Within LDA, a (100) film of BaPdSn₃ intermetallic (about 10 Å thick) (remark: doubtful) is found to have a density of electronic states g(E) within roughly 0.2 eV on either side of the Fermi level of 0.459 states/eV per atom.
Ag₃Cu₄ intermetallic (space group I4/mmm) was studied in r²SCAN, where its density of electronic states g(E) within roughly 0.2 eV on either side of the Fermi level equals 0.287 states/eV per atom.
Within r²SCAN, a (110) film of Mg2Rh (about 11 Å thick, with In for the outermost Mg) is found to have a density of electronic states g(E) within roughly 0.2 eV on either side of the Fermi level of 0.476 states/eV per atom.
LaNi₂Ga intermetallic (space group P6₃/mmc) was studied in mBEEF, where its density of electronic states g(E) within roughly 0.2 eV on either side of the Fermi level equals 0.682 states/eV per atom.